Computed values

La1 Nb1 Si3 in P6$_{3}$/mmc, #194 | r2SCAN meta-GGA | Si–Si nearest-neighbor distance: 2.41 Å | shortest Nb–Si distance: 2.64 Å | shortest La–Si distance: 3.14 Å
Br12 Ca5 Pb1 in C2/m, #12 | r2SCAN+rVV10 | shortest Ca–Br distance: 2.89 Å | shortest Pb–Br distance: 3.02 Å
Ag5 Cl8 Rb1 in P$\bar{1}$, #2 | r2SCAN+rVV10 | shortest Ag–Cl distance: 2.51 Å | shortest Rb–Cl distance: 3.39 Å
LaAg2 in P6/mmm | r2SCAN meta-GGA | Ag–Ag nearest-neighbor distance: 2.77 Å | shortest La–Ag distance: 3.34 Å